| Compound | Space group | Case | Functional | Remark | Kink energy [meV] | Mean thermal kink spacing x0 (independent-kink estimate, 25 °C) [nm] | Mean thermal kink spacing x0 (independent-kink estimate, 200 °C) [nm] | Mean thermal kink spacing x0 (independent-kink estimate, 400 °C) [nm] |
|---|---|---|---|---|---|---|---|---|
| Rh | Fm-3m | kink in the step along [011] on the (100) surface, unreconstructed, from the vicinal (29 -5 3) surface with kinks 10.7 Å apart and terraces 9.7 Å wide | DFT (PBEsol) | the same calculation in r2SCAN+rVV10 missed its lab check; not converged with the slab's thickness or the k-mesh | 232 | 1100 | 40 | 7.5 |
| Co | #225 | A-step kink (close-packed edge, square microfacet) on (111) terraces, using the kinked (659) surface without reconstruction, kink separation 8.6 Å, terraces of width 8.1 Å | RPBE on rescaled PBEsol geometries | the same calculation in r2SCAN+rVV10 missed its lab check | 147 | 37 | 4.7 | 1.8 |
| Mo | #229 | kink in a step parallel to the [-111] direction on the (211) facet, ideal (1×1) termination, via the high-index (15 5 8) and (15 7 10) faces with kinks 8.1 Å apart and 10.6- and 11.6-Å-wide terraces, averaged over its two kinds of kink | DFT (PBEsol) | the same calculation in r2SCAN+rVV10 missed its lab check; not converged with the slab's thickness or the k-mesh | 280 | 7200 | 130 | 17 |